Calculated properties

Se–Zr pair (neutral atoms, isolated), lowest state found, referenced to the free atoms by scalar-relativistic Hartree-Fock (remark: not checked against measurements) => potential energy of interaction with the atoms 0.3 Å apart 8632.6 eV, potential energy of interaction with the atoms 0.35 Å apart 5819.4 eV, potential energy of interaction with the atoms 0.4 Å apart 4027.3 eV, potential energy of interaction with the atoms 0.45 Å apart 2904.8 eV, potential energy of interaction with the atoms 0.5 Å apart 2159.8 eV, potential energy of interaction with the atoms 0.6 Å apart 1146.3 eV
He–Sc pair (neutral atoms, isolated), lowest state found, referenced to the free atoms by scalar-relativistic Hartree-Fock (remark: not checked against measurements) => potential energy of interaction with the atoms 0.25 Å apart 703.2 eV, potential energy of interaction with the atoms 0.3 Å apart 482.3 eV, potential energy of interaction with the atoms 0.35 Å apart 338.3 eV, potential energy of interaction with the atoms 0.4 Å apart 242.5 eV, potential energy of interaction with the atoms 0.45 Å apart 177.8 eV, potential energy of interaction with the atoms 0.5 Å apart 133.5 eV